Formula  System  Functional  Remark  Result
splitting of an adsorbed O2 molecule into 2 O adatoms on O-precovered Rh(211), initial O coverage 16.9 nm⁻²  1.07 nm² cell  harmonic transition-state theory on rev-vdW-DF2  this method missed its lab check on clean surfaces' barriers; the surface itself rearranges; an adsorbed state may be short-lived; the layer has a lower arrangement that the search missed; may include a further rebuilding of the surface; the layer is metastable; the products may have a lower form, or attract  common logarithm of the rate constant of the back reaction in s⁻¹ per site, at 300 °C and unit coverages 6.8
IrF* → Ir* + F* on O-precovered Ir(211) (11.0 O/nm²)  1.09 nm² cell  harmonic transition-state theory on rev-vdW-DF2  this method missed its lab check on clean surfaces' barriers; the layer rearranges into a higher form than its reference, and a lower one may exist; an adsorbed state may be short-lived; the barrier may be too high, as the path starts above the reactants' lowest state; the search may have missed a lower arrangement of the layer  common logarithm of the rate constant of the back reaction in s⁻¹ per site, at 300 °C and unit coverages 9.6
elementary step SiBrI2* → SiI2* + Br* over the silicon-terminated (021) facet of C49-phase TiSi2 (axis convention a < c < b)  -  harmonic transition-state theory on optB88-vdW//rev-vdW-DF2  the same calculation in rev-vdW-DF2 missed its lab check on barriers; an adsorbate has partly split; the barrier may be far too high, as the path may not begin at the reactant's lowest pose; an earlier saddle may be higher  common logarithm of the rate constant of the back reaction in s⁻¹ per site, at 300 °C and unit coverages 3.7
CH3OH* → CH2OH* + H* on the Mo/N-terminated β-Mo2N(001) surface  -  harmonic transition-state theory on optB88-vdW//rev-vdW-DF2  the same calculation in rev-vdW-DF2 missed its lab check on barriers; the program warned about an electronic state  common logarithm of the rate constant of the back reaction in s⁻¹ per site, at 300 °C and unit coverages 3.7
loss of one O atom from adsorbed MoO2Br2 to the Mo(110) surface, leaving MoOBr2* and O*, at an oxygen precoverage of 8.0 atoms per nm²  1.12 nm² cell  harmonic transition-state theory on r2SCAN+rVV10//rev-vdW-DF2  the same calculation in rev-vdW-DF2 missed its lab check on clean surfaces' barriers; the barrier may be far too high, as the path may not begin at the reactant's lowest pose; the saddle has no imaginary mode on a rigid slab; the layer rearranges into a higher form than its reference, and a lower one may exist  common logarithm of the rate constant of the back reaction in s⁻¹ per site, at 300 °C and unit coverages 8.3; log10(sr) at 300 °C, with sr the reactive sticking coefficient without blocking by the layer 0.0
the reaction cyclo[CH2CH2CH2CHCH]* → cyclo[CH2CH2CHCHCH]* + H* on Al-terminated Al3Ti(110)  -  harmonic transition-state theory on optB88-vdW//rev-vdW-DF2  the same calculation in rev-vdW-DF2 missed its lab check on barriers; a lower minimum than the products' lies just after the saddle  common logarithm of the rate constant of the back reaction in s⁻¹ per site, at 300 °C and unit coverages 5.5
AlClI3(ads) → AlClI2(ads) + I(ads) on Al-terminated Al3Ta(110)  -  harmonic transition-state theory on RPBE//rev-vdW-DF2  -  common logarithm of the rate constant of the back reaction in s⁻¹ per site, at 300 °C and unit coverages 4.0
Ru(acac)3(ad) + O(ad) → Ru(CH3C(O)CHC(CH2)O)(acac)2(ad) + OH(ad) at the ruthenium (0001) surface  acac: acetylacetonate  harmonic transition-state theory on rev-vdW-DF2  this method missed its lab check on barriers; close to its periodic image, so may depend on the cell's size; the barrier may be too low, as DFT didn't follow the whole path  common logarithm of the rate constant of the back reaction in s⁻¹ per site, at 300 °C and unit coverages -6.7
the reaction H2* + Cl* → HCl* + H* on Al-terminated θ-CuAl2(001) precovered with 9.6 Cl per nm²  1.46 nm² cell  harmonic transition-state theory on rev-vdW-DF2  this method missed its lab check on clean surfaces' barriers; the surface itself rearranges; the layer has a lower arrangement that the search missed; the barrier may be too high, as the path starts above the reactants' lowest state; may include a further rebuilding of the surface  common logarithm of the rate constant of the back reaction in s⁻¹ per site, at 300 °C and unit coverages 4.1
*SiI3 → *SiI2 + *I on the Ni/Si-terminated NiSi(111) facet  -  harmonic transition-state theory on r2SCAN+rVV10//rev-vdW-DF2  the same calculation in rev-vdW-DF2 missed its lab check on barriers; the surface itself rearranges; a bond is so stretched that an adsorbate may be little more than its pieces  common logarithm of the rate constant of the back reaction in s⁻¹ per site, at 300 °C and unit coverages 2.5
reaction SiBr* → Br* + Si* on Si-terminated hexagonal MoSi2(10-11)  -  harmonic transition-state theory on RPBE//rev-vdW-DF2  the surface itself rearranges  common logarithm of the rate constant of the back reaction in s⁻¹ per site, at 300 °C and unit coverages 6.8